r2SCAN+rVV10 shifted to the HSE06 gap predicts that InGa4I5 in Immm has a refractive index at 589 nm (along a) of 3.35, a refractive index at 589 nm (along b) of 3.34 and a refractive index at 589 nm (along c) of 3.38.

r2SCAN shifted to the HSE06 gap+SOC gives trigonal BiGaTeO₆ in P3̄1c a refractive index at 589 nm (across c) of 2.22 and a refractive index at 589 nm (along c) of 2.25.

r2SCAN shifted to the HSE06 gap predicts that NiCr2S4 in C2/m has a refractive index at 589 nm (along b) of 3.47, a refractive index at 589 nm (at 56° from c) of 3.98 and a refractive index at 589 nm (at 29° from a) of 4.18.

r2SCAN shifted to the HSE06 gap gives monoclinic Ti₂(PO₄)₂(SO₄) in Cc a refractive index at 589 nm (at 60° from a) of 1.84, a refractive index at 589 nm (along b) of 1.87 and a refractive index at 589 nm (at 25° from c) of 1.87.

r2SCAN+rVV10 shifted to the HSE06 gap gives monoclinic TlCa₂AcTe₄ in P2/m a refractive index at 589 nm (along b) of 2.93, a refractive index at 589 nm (at 7° from c) of 2.94 and a refractive index at 589 nm (nearly perpendicular to the bc plane) of 3.00.

r2SCAN+rVV10 shifted to the HSE06 gap predicts that CsLiPuCl6 in P-31c has a refractive index at 589 nm (across c) of 1.71 and a refractive index at 589 nm (along c) of 1.68.

r2SCAN+U+rVV10 shifted to the HSE06 gap gives Cs3Cr2I9 in R-3c a refractive index at 589 nm (across c) of 2.84 and a refractive index at 589 nm (along c) of 2.66.

r2SCAN+U shifted to the HSE06 gap gives monoclinic AgMnP₂O₇ in P2₁/c a refractive index at 589 nm (along a) of 1.87, a refractive index at 589 nm (perpendicular to the ab plane) of 1.96 and a refractive index at 589 nm (along b) of 1.98.

r2SCAN+rVV10 shifted to the HSE06 gap gives monoclinic NH₄CuPO₄·H₂O in P2₁/c a refractive index at 589 nm (at 27° from c) of 1.61, a refractive index at 589 nm (at 32° from a) of 1.65 and a refractive index at 589 nm (along b) of 1.65.

r2SCAN+rVV10 shifted to the HSE06 gap gives RuC3O3Br2 in C2/m a refractive index at 589 nm (at 38° from c) of 1.99, a refractive index at 589 nm (along b) of 1.99 and a refractive index at 589 nm (at 20° from a) of 2.10.

r2SCAN+rVV10 shifted to the HSE06 gap gives orthorhombic Tl₂Ag₂TiSe₄ in C222 a refractive index at 589 nm (along a) of 3.33, a refractive index at 589 nm (along b) of 3.54 and a refractive index at 589 nm (along c) of 3.27.

r2SCAN shifted to the HSE06 gap gives Ba2B5O9(OH) in P21/c a refractive index at 589 nm (along b) of 1.62, a refractive index at 589 nm (nearly perpendicular to the bc plane) of 1.66 and a refractive index at 589 nm (at 7° from c) of 1.67.

r2SCAN+rVV10 shifted to the HSE06 gap gives monoclinic LiThBr₅ in C2/c a refractive index at 589 nm (at 52° from a) of 1.83, a refractive index at 589 nm (along b) of 1.87 and a refractive index at 589 nm (at 24° from c) of 1.87.

r2SCAN+rVV10 shifted to the HSE06 gap gives C8H8N4S in P-1 a refractive index at 589 nm (at 9° from b) of 1.62, a refractive index at 589 nm (at 23° from a) of 2.02 and a refractive index at 589 nm (at 23° from c) of 2.29.

r2SCAN shifted to the HSE06 gap predicts that monoclinic CsAcGeO₄ in P2₁/m has a refractive index at 589 nm (along b) of 1.74, a refractive index at 589 nm (nearly perpendicular to the ab plane) of 1.74 and a refractive index at 589 nm (at 6° from a) of 1.78.

r2SCAN+rVV10 shifted to the HSE06 gap gives monoclinic C₃H₈S₂ in P2₁/c a refractive index at 589 nm (nearly perpendicular to the ab plane) of 1.73, a refractive index at 589 nm (along b) of 1.75 and a refractive index at 589 nm (at 5° from a) of 1.82.

r2SCAN shifted to the HSE06 gap predicts that monoclinic Tl₃BiF₆ in C2/m has a refractive index at 589 nm (at 14° from c) of 1.86, a refractive index at 589 nm (along b) of 1.88 and a refractive index at 589 nm (at 49° from a) of 1.88.

r2SCAN+U+rVV10 shifted to the HSE06 gap predicts that monoclinic Na₃In₃CrBr₈ in C2/m has a refractive index at 589 nm (at 11° from a) of 1.94, a refractive index at 589 nm (along b) of 1.95 and a refractive index at 589 nm (at 21° from c) of 2.03.

r2SCAN+rVV10 shifted to the HSE06 gap predicts that trigonal RbTlMgBr₆ in P312 has a refractive index at 589 nm (across c) of 2.04 and a refractive index at 589 nm (along c) of 1.93.

r2SCAN+U shifted to the HSE06 gap gives Cs2UCl2F4 in C2/m a refractive index at 589 nm (at 24° from c) of 1.55, a refractive index at 589 nm (along b) of 1.57 and a refractive index at 589 nm (at 20° from a) of 1.61.

r2SCAN+rVV10 shifted to the HSE06 gap predicts that monoclinic C₆H₈Cl₂N₄O₈ in P2₁/c has a refractive index at 589 nm (at 48° from a) of 1.56, a refractive index at 589 nm (along b) of 1.79 and a refractive index at 589 nm (at 23° from c) of 1.84.

r2SCAN shifted to the HSE06 gap predicts that triclinic LiPdO₂ in P1̄ has a refractive index at 589 nm (at 8° from b) of 2.63, a refractive index at 589 nm (at 23° from a) of 2.83 and a refractive index at 589 nm (at 11° from c) of 3.91.

r2SCAN shifted to the HSE06 gap predicts that monoclinic Ba₂PrRuO₆ in C2/m has a refractive index at 589 nm (along b) of 2.35, a refractive index at 589 nm (along c) of 2.36 and a refractive index at 589 nm (perpendicular to the bc plane) of 2.40.

r2SCAN shifted to the HSE06 gap predicts that Li6WP4 in P63mc has a refractive index at 589 nm (across c) of 4.04 and a refractive index at 589 nm (along c) of 5.52.

r2SCAN+rVV10 shifted to the HSE06 gap predicts that rhombohedral InS (indium(II) sulfide) in R3̄m has a refractive index at 589 nm (across c) of 2.68 and a refractive index at 589 nm (along c) of 2.92.

r2SCAN+rVV10 shifted to the HSE06 gap gives LiBaInSb2 in I-4m2 a refractive index at 589 nm (across c) of 3.83 and a refractive index at 589 nm (along c) of 4.58.

r2SCAN shifted to the HSE06 gap+SOC predicts that trigonal CsLi₂AcBi₂ in P3̄m1 has a refractive index at 589 nm (across c) of 3.22 and a refractive index at 589 nm (along c) of 3.15.

r2SCAN shifted to the HSE06 gap predicts that TiTaSbO6 in P-31c has a refractive index at 589 nm (across c) of 2.73 and a refractive index at 589 nm (along c) of 2.68.

r2SCAN+rVV10 shifted to the HSE06 gap gives LiPaBr6 in C2 a refractive index at 589 nm (at 4° from a) of 2.03, a refractive index at 589 nm (along b) of 2.05 and a refractive index at 589 nm (nearly perpendicular to the ab plane) of 2.06.

r2SCAN shifted to the HSE06 gap predicts that Sn4OF6 in P212121 has a refractive index at 589 nm (along a) of 1.93, a refractive index at 589 nm (along b) of 1.90 and a refractive index at 589 nm (along c) of 1.92.

r2SCAN shifted to the HSE06 gap predicts that HoWB4 in Pbam has a refractive index at 589 nm (along a) of 3.56, a refractive index at 589 nm (along b) of 4.12 and a refractive index at 589 nm (along c) of 3.74.

r2SCAN+rVV10 shifted to the HSE06 gap gives rhombohedral K₂Na₂HgP₂ in R3̄m a refractive index at 589 nm (across c) of 2.31 and a refractive index at 589 nm (along c) of 3.40.